formula & symmetry & case & method & frequency below which heat is carried in 100 nm grains (50%) [cm-1] & frequency below which heat is carried in 100 nm grains (90%) [cm-1] \\
\hline
K2Hf3OF12 & R-3m & at 600 K & DFT (r2SCAN) & 55 & 171 \\
monoclinic CaGe4O9 & C2, monoclinic & T/K = 600 & DFT (r2SCAN) & 82 & 335 \\
monoclinic scandium sesquitelluride (Sc2Te3) & P21/m, monoclinic & T/K = 300 & r²SCAN+rVV10 & 47 & 108 \\
monoclinic CoGe & C2/m & at 600 K & DFT (r2SCAN) & 79 & 215 \\
triclinic CuLu3O6 & P-1, triclinic & T/K = 600 & DFT (r2SCAN) & 76 & 352 \\
rhombohedral TaScNi2O6 & R3, rhombohedral & T/K = 300 & r²SCAN+U & 82 & 201 \\
alpha-manganous sulfate & - & T/K = 600 & r²SCAN+U & 83 & 242 \\
Cu2Ge3O8 & C2/m & at 600 K & DFT (r2SCAN) & 85 & 320 \\
orthorhombic strontium diiodide (SrI2) & Pnma, orthorhombic & T/K = 300 & r²SCAN+rVV10 & 29 & 76 \\
hexagonal InBeLa3S7 & P63, hexagonal & T/K = 600 & DFT (r2SCAN) & 37 & 128 \\
monoclinic Ti3Ca2O8 & C2/m, monoclinic & T/K = 300 & DFT (r2SCAN) & 85 & 282 \\
rhombohedral TiMg2Y3S8 & R-3m, rhombohedral & T/K = 600 & DFT (r2SCAN) & 58 & 151 \\
rhombohedral VIn2ScO6 & R3, rhombohedral & T/K = 600 & r²SCAN+U & 82 & 237 \\
orthorhombic plumbic oxide (PbO2) & Pnma, orthorhombic & T/K = 600 & DFT (r2SCAN) & 68 & 342 \\
LaSbO4 & P21/c & at 600 K & DFT (r2SCAN) & 62 & 373 \\
orthorhombic HoSeO3Cl & Pnma, orthorhombic & T/K = 300 & DFT (r2SCAN) & 47 & 172 \\
monoclinic Y5Gd11O24 & C2, monoclinic & T/K = 300 & DFT (r2SCAN) & 64 & 128 \\
Ba2TeS & P63/mmc & at 600 K & r²SCAN+rVV10 & 51 & 92 \\
triclinic Ga3Sr3N5 & P-1, triclinic & T/K = 300 & DFT (r2SCAN) & 53 & 192 \\
triclinic GaSO4F & P-1, triclinic & T/K = 600 & DFT (r2SCAN) & 89 & 306 \\
orthorhombic indium antimonate (InSbO4) & Cmmm, orthorhombic & T/K = 300 & DFT (r2SCAN) & 129 & 270 \\
trigonal SnSrTeO6 & P312, trigonal & T/K = 600 & DFT (r2SCAN) & 77 & 214 \\
triclinic SrMgNiP2O8 & P-1, triclinic & T/K = 300 & r²SCAN+U & 67 & 190 \\
triclinic Ba2P2TeO9 & P-1, triclinic & T/K = 300 & DFT (r2SCAN) & 42 & 160 \\